DFT results

CsCl-type GaRu was studied in DFT (PBE), where its ρ_calc equals 10.22 g/cm^3, its cohesive energy equals 4.96 eV/atom and its D(E_F) equals 0.96 per eV per atom.

Ti2SnN (P63/mmc) was studied in DFT (r2SCAN), where its ρ_calc equals 6.54 g/cm^3, its cohesive energy equals 5.51 eV/atom and its D(E_F) equals 0.717 per eV per atom.

AlKPd2Tl (I4/mmm) was studied in r2SCAN+rVV10, where its ρ_calc equals 7.16 g/cm^3, its cohesive energy equals 3.68 eV/atom and its D(E_F) equals 0.292 per eV per atom.

Within r2SCAN+rVV10, BaHg2S4Zn (I222) is found to have a ρ_calc of 6.11 g/cm^3, an energy above the lowest-energy combination of other phases of 19 meV/atom and a cohesive energy of 3.20 eV/atom.

Ba2AuAl (Amm2) was studied in DFT (r2SCAN), where its ρ_calc equals 5.82 g/cm^3, its energy above the lowest-energy combination of other phases equals 47 meV/atom, its cohesive energy equals 3.27 eV/atom and its D(E_F) equals 0.70 per eV per atom.

Ga3GeNi4 (R3) was studied in DFT (r2SCAN), where its ρ_calc equals 8.73 g/cm^3, its cohesive energy equals 4.23 eV/atom and its D(E_F) equals 0.243 per eV per atom.

Within DFT (PBE), NbNi3 (Pmmn) is found to have a ρ_calc of 9.01 g/cm^3, an energy above the lowest-energy combination of other phases of -117 meV/atom, a cohesive energy of 5.63 eV/atom and a D(E_F) of 0.69 per eV per atom.

zirconium(I) bromide (ZrBr) (R-3m) was studied in rev-vdW-DF2, where its ρ_calc equals 5.69 g/cm^3, its energy above the lowest-energy combination of other phases equals -22 meV/atom and its D(E_F) equals 0.18 per eV per atom.

Pt2I3Cl (P21/c) was studied in r2SCAN+rVV10, where its ρ_calc equals 7.44 g/cm^3 and its cohesive energy equals 3.24 eV/atom.

Within DFT (r2SCAN), CdO2Rb2 (Pbcn) is found to have a ρ_calc of 4.94 g/cm^3, an energy above the lowest-energy combination of other phases of -23 meV/atom and a cohesive energy of 2.90 eV/atom.

Within DFT (r2SCAN), Th2N2BrCl (P4mm) is found to have a ρ_calc of 8.14 g/cm^3, an energy above the lowest-energy combination of other phases of 6 meV/atom and a cohesive energy of 6.35 eV/atom.

Within DFT (r2SCAN), CsLaP4Rh4 (P4/mmm) is found to have a ρ_calc of 6.66 g/cm^3, an energy above the lowest-energy combination of other phases of 53 meV/atom, a cohesive energy of 4.99 eV/atom and a D(E_F) of 0.53 per eV per atom.

AcBi2IO4 (P4/mmm) was studied in r2SCAN+D4, where its ρ_calc equals 8.66 g/cm^3.

GaHf5N6 (R-3m) was studied in DFT (r2SCAN), where its ρ_calc equals 11.69 g/cm^3, its energy above the lowest-energy combination of other phases equals 118 meV/atom, its cohesive energy equals 6.90 eV/atom and its D(E_F) equals 0.24 per eV per atom.

Within r2SCAN+rVV10, MoN2 (P-6m2) is found to have a ρ_calc of 7.30 g/cm^3 and a cohesive energy of 5.68 eV/atom.

Mo7Na16O32W (P-43m) was studied in DFT (r2SCAN), where its ρ_calc equals 3.86 g/cm^3, its energy above the lowest-energy combination of other phases equals 0 meV/atom and its cohesive energy equals 5.03 eV/atom.